Calculated properties

Calculations on Ru$_{6}$Co$_{6}$CuNi$_{3}$ [Fmm2] with r²SCAN+rVV10 yield a density of states N(E) averaged over approximately E$_{F}$ ± 0.4 eV of 0.910 states/eV per atom, a spin polarization near E$_{F}$ of 0.81 % and a largest local magnetic moment (spin contribution) of 2.031 Bohr magnetons. Calculations on Cr$_{2}$Pd$_{3}$Pt$_{3}$ [Fmmm] with HISS (remark: not the ground state) yield a density of states N(E) averaged over approximately E$_{F}$ ± 0.4 eV of 0.478 states/eV per atom, a spin polarization near E$_{F}$ of -33.92 % and a largest local magnetic moment (spin contribution) of 3.696 Bohr magnetons. With r²SCAN+rVV10, we obtain for Ta2WVTe8 [P3m1] (remark: doubtful: the cells may be in different spin or electronic states, so their differences needn't come from the stated change) a density of states N(E) averaged over approximately E$_{F}$ ± 0.4 eV of 0.459 states/eV per atom and a spin polarization near E$_{F}$ of 8.91 %. With r²SCAN+SOC, we obtain for Ti$_{3}$VC$_{2}$P$_{2}$ [P$\bar{3}$m1] a density of states N(E) averaged over approximately E$_{F}$ ± 0.4 eV of 0.426 states/eV per atom. Calculations on VSn2S4Se2 [Cm] (no spin) with r²SCAN+D3(BJ) yield a density of states N(E) averaged over approximately E$_{F}$ ± 0.4 eV of 0.400 states/eV per atom and an energy difference E − E$_{FM}$ (reference initialized as FM) of 287.5 meV per V atom. With DFT-r2SCAN, we obtain for NiGe$_{2}$ [Cmce] (+1% equibiaxial strain in (010)) a density of states N(E) averaged over approximately E$_{F}$ ± 0.4 eV of 0.359 states/eV per atom and a mean in-plane stress (negative in compression) of 2.294 GPa. Calculations on Pt7Co [I4/mmm] with DFT (LDA) (remark: not the ground state) yield a density of states N(E) averaged over approximately E$_{F}$ ± 0.4 eV of 1.499 states/eV per atom and a largest local magnetic moment (spin contribution) of 1.987 Bohr magnetons. Calculations on Pt$_{2}$Ni$_{3}$CuAl$_{6}$ [Amm2] with MS-B86bl yield a density of states N(E) averaged over approximately E$_{F}$ ± 0.4 eV of 0.328 states/eV per atom.